compound  symmetry  case  experiment  functional  result
Co2Hf3Si4  C2/m  (110) surface, 14.2 Å film  -  v2-sregTM  D(E) averaged from about 0.2 eV below to about 0.2 eV above E_F 0.620 states/eV per atom
K₂TlVSe₄(001) surface  I-42m, #121  19.1 Å thick film  -  DFT (PBEsol)  E_vac − E_CBM 4.49 eV
MnFeB₂  Amm2, #38  neutral antisite Mn on the Fe sublattice (MnFe), 24 atoms per supercell  -  HSE06 hybrid DFT  D(E) averaged from about 0.4 eV below to about 0.4 eV above E_F 0.213 states/eV per atom; spin polarisation near the Fermi level -11.73 %; total magnetic moment per cell 30.2 μ_B; largest single-site spin moment (m_max) 3.010 μ_B
Ba₂BiInSe₅  Cmc2₁, #36  -  band gap 1.4 eV  HSE06 hybrid DFT  theoretical largest spacing between adjacent energy levels near the Fermi level 1.811 eV; theoretical gap between the highest occupied and lowest unoccupied levels 1.811 eV